DFT results

PBEsol + Boltzmann transport with a constant mean free path predicts that HfCd (space group No. 129) (r2SCAN structure) (remark: the same calculation in r2SCAN missed its lab check; a component's sign depends on the scattering that is assumed) has an ordinary Hall coefficient R_0 at 295 K in a weak field parallel to a (negative for electron-like carriers) of 5.05 ×10⁻¹⁰ m³/C, an ordinary Hall coefficient R_0 in the low-field limit (T = 295 K, H ∥ c, negative for electrons) of -1.14 ×10⁻¹⁰ m³/C and an orientation-averaged normal Hall coefficient at 295 K (low field, negative for n-type conduction) of 2.99 ×10⁻¹⁰ m³/C. HSE06 on r2SCAN+rVV10 geometries gives the tetragonal polymorph of HfO2 (P42/nmc) with 6.25% of its cation sites taken by Al and 6.25% by Nb (clamped to the polar phase's (001) plane at -2% biaxial strain, in its own lowest orientation, one quasi-random Hf28Al2Nb2O64 cell) (remark: not checked against measurements; the tetragonal cell is distorted, and is tetragonal only on average) a theoretical bandgap energy (counting any defect levels) of 4.9 eV. r2SCAN+rVV10 predicts that the etch step (*N)2(*NH)SiBr + HF(g) + H2O(g) → (*N)2SiBrF···*NH2 + H2O(g) (HF adding across the Si-N back bond (to *NH), with H2O as the proton's relay) on NH2/NH-terminated β-Si3N4(0001) (6.0 NH2/nm², 6.0 NH/nm²) (1.50 nm² cell) (remark: other bonds change too; the product isn't quite the equation's) has a zero-point energy correction to the reaction energy from separated reactants to separated products of 0.13 eV. ωB97X-D3(BJ) gives the insertion reaction SiH3CH3 + SiH2 → CH3SiH2SiH3 in the gas phase a d(Si-H) for the reacting bond of reactant 1 of 1.49 Å, a Mayer bond order of the first reactant's reacting silicon–hydrogen bond of 0.95 and a Hirshfeld partial charge on the Si atom of the first reactant of 0.31 e.